AuGa4Sb (space group R-3m), on the lattice of AuSn4Sb
functional: DFT-r2SCAN
mean nearest-neighbour (NN) spacing: 2.727 Å
mean radius of the first coordination shell around the gallium site: 3.152 Å

Os₂La (space group Fd3̄m), on the lattice of UOs2
functional: DFT-PBEsol
mean nearest-neighbour (NN) spacing: 2.782 Å
mean distance between the lanthanum site and the 16 closest atoms: 3.118 Å